Simulation summary

CuZnH₂ in No. 123 by DFT-r2SCAN → ΔHf 0.56 eV per atom
W₂MoO₉ in No. 65 by AM05 (remark: doubtful: it includes the strain energy of another functional's geometry) → ΔHf -2.00 eV per atom
Mn₃Ru₃Sn₂ in No. 99 by DFT-PBEsol → ΔHf 0.18 eV per atom
Pb₂BiVO₆ in No. 123 by DFT-PBEsol (remark: not the ground state) → ΔHf -1.41 eV per atom
TaNbS₅ in No. 25 by DFT-PBEsol → ΔHf -0.66 eV per atom
Al2BP3 in C222 by PBE+D3(BJ) (remark: doubtful: it includes the strain energy of another functional's geometry) → ΔHf -0.36 eV per atom
LaYAlGaO₆ in No. 146 by DFT-PBE → ΔHf -2.98 eV per atom
TaMoS₄ in No. 187 by DFT (LDA) (remark: doubtful: it includes the strain energy of another functional's geometry) → ΔHf -1.15 eV per atom
CdInNH2 in P-6m2 by DFT-PBE (remark: doubtful: it includes the strain energy of another functional's geometry) → ΔHf 0.68 eV per atom
ordered Zr₀.₅Ti₀.₅O₂ in No. 26 by TPSS (remark: doubtful: it includes the strain energy of another functional's geometry) → ΔHf -3.16 eV per atom; vs experiment: ZrTiO4 (Pbcn): formation enthalpy = -2024.1 kJ/mol (298 K)
ThCr2Si2-type BaPd₂As₂ by DFT-PBE → ΔHf -0.76 eV per atom
Nb₂CrO₆ in No. 136 by PBE+U → ΔHf -2.81 eV per atom